- Pt₆Pd₄Si₅ (C2), Ir_Pt defect (site 5 of 6), 1 out of 12: r2SCAN+rVV10 density of states within about 0.4 eV of the Fermi level 0.358 states/eV per atom
- Mo3Cr (P4/mmm): HISS mean Fermi velocity 5.074 10⁵ m/s
- ordered Sr₂.₅Ca₀.₅Zn₂ (P4/mmm): r²SCAN volume 33.0 Å³ per atom
- In₂Sb₄Te₉ (Cm), free-standing 2D crystal, 1L: MACE-MPA-0+D3(BJ) (machine-learned potential) cleavage energy 0.48 J/m²
- Sc₄PtAu₂Zn (R3̄m), Ga_Pt defect, 1 out of 4: OFR2 density of states within about 0.4 eV of the Fermi level 0.704 states/eV per atom
- InAlS₃, P_S defect (site 1 of 3) in a sheet, 1 out of 24: r²SCAN (remark: doubtful) ionization energy 6.71 eV
- CoRu3Ni4Si4 (Pm): MACE-MPA-0 (machine-learned potential) formation energy -0.52 eV per atom
- Pd₈Au₂Te (C2/m): MGGAC density of states within about 0.4 eV of the Fermi level 0.764 states/eV per atom
- LiLa₂FeO₆ (R3̄), vanadium-on-iron substitution, 1 out of 4: HSE06 (remark: not the ground state; doubtful: it includes the strain energy of another functional's geometry) substitution energy -4.77 eV
- Nb2AlC MAX phase (P63/mmc): vdW-DF-C09 density of states within about 0.4 eV of the Fermi level 0.376 states/eV per atom
- Na₃Ba₃PBi₂ (P31m), neutral V_Na defect, supercell size: 27 atoms: r2SCAN+D3(BJ) calculated widest gap near the Fermi level 1.075 eV, calculated gap between filled and empty levels 0.000 eV
- Ru₃Co₃Ni₂Al₄ (P2/m): PBEsol density of states within about 0.4 eV of the Fermi level 0.981 states/eV per atom, spin polarisation near the Fermi level -7.10 %, shear modulus (Hill average) 109.6 GPa, Young's modulus (Hill average) 281.5 GPa, largest spin moment on one atom 0.778 μB, Poisson's ratio (Hill average) 0.284